DFT results

Compound, Space group, System, Functional, Remark, Result
orthorhombic ordered Ba₀.₅Sr₀.₅Ir₂Ge₂, Cmmm, -, PBEsol, without LO-TO splitting, highest Γ-point phonon frequency 247 1/cm
trigonal ordered Ga₀.₂₅Al₀.₇₅N, P3m1, -, vdW-DF3-opt2, -, mean atomic volume 11 Å^3/atom
tetragonal C₂SiTi, P4̄m2, "+2.4% [100] uniaxial strain, lateral dimensions fixed", PBEsol, -, energy relative to the unstrained structure 7.033 meV per atom; uniaxial normal stress (compression negative) 7.982 GPa
cubic K₆OTe₂, Fm3̄m, -, PBEsol, -, highest Γ-point phonon frequency of the simulation cell 330.8 1/cm